CHC(C)O on Mo(111) by r2SCAN+rVV10//rev-vdW-DF2 (remark: the same calculation in rev-vdW-DF2 missed its lab check) → E$_f$ [CH$_4$(g)/H$_2$O(g)/H$_2$(g) reference] 2.53 eV
amorphous In-Ga-Zn oxide (In:Ga:Zn = 2:2:1), 28 Ga atoms, defect-free, quenched sample 7 by r2SCAN (remark: not checked against measurements; a learned potential made the glass) → std dev of initial-state ΔBE(Ga 1s) over atomic sites 0.29 eV, minimum initial-state Ga 1s binding energy shift relative to the mean -0.50 eV, highest initial-state Ga 1s core-level shift (CLS) with respect to the atoms' mean binding energy 0.83 eV
zinc-blende SiGe in F-43m, P on Si's site next to a vacancy of Si, an ordered alloy, charge 0, spin 1/2, about C1 symmetry, nucleus: Si with 4 Ge at 2.39 to 2.42 Å, 5.91 Å from the atom with the most spin by DD-PBE0 on HSE06 geometries (remark: the ground state is unsure; the isotropic part lacks core polarization) → ²⁹Si isotropic hyperfine coupling constant -13.9 MHz, axial component b of the ²⁹Si hyperfine tensor (A∥ = a + 2b) -4.10 MHz
the gas-phase ion-pair formation e⁻ + GaMe2(OMe) → GaMe(OMe)⁺ + CH3⁻ + e⁻ by ωB97M-V//ωB97X-D3(BJ) (remark: not checked against measurements) → 0 K thermochemical threshold energy 9.70 eV
pair of neutral Ge and Xe atoms in vacuum, pair energy minus the sum of the isolated-atom energies, lowest state found by scalar-relativistic r2SCAN (remark: not checked against measurements) → interaction potential at an internuclear distance of 0.7 Å 836.6 eV, interaction potential at an internuclear distance of 0.8 Å 509.7 eV, interaction potential at an internuclear distance of 0.9 Å 314.8 eV, interaction potential at an internuclear distance of 1 Å 201.0 eV, interaction potential at an internuclear distance of 1.1 Å 133.1 eV, interaction potential at an internuclear distance of 1.2 Å 90.51 eV
clean RuAl(110) surface, N atom (in C2H5N; bonded to 2 C, and to Al and Ru of the surface) of reacted Ta(NMe2)5 (split into C8H24N4Ta (on Al and Ru), C2H5N (on Al and Ru) and H (on Ru)), areal coverage of 1.00 per square nanometer by PBEsol ΔSCF on r2SCAN+rVV10 geometries (remark: its lab check passed, but had no case like this; other products may be lower) → BE(N 1s) relative to the Fermi edge with single-line experimental calibration 399.03 eV
the gas-phase dissociative electron attachment e⁻ + nacnac → CH3NC(CH3)CHC(CH3)NCH2 + H⁻, parent molecule: the neutral radical of the N,N'-dimethyl-2,4-pentanediiminato ligand by ωB97M-V//ωB97X-D3(BJ) (remark: not checked against measurements) → 0 K thermochemical threshold energy 1.30 eV
amorphous SiO2, one triplet O2 molecule, at one cell's lowest site, centred 3.25 Å from the nearest atom of the undisturbed glass, closest contact O to O 3.23 Å by PBE0-D3(BJ) on r2SCAN+rVV10 geometries (remark: not checked against measurements; a learned potential made the glass; the search can miss sites where the gas takes an electron or reacts) → insertion energy (from the gas phase, negative when bound) -0.24 eV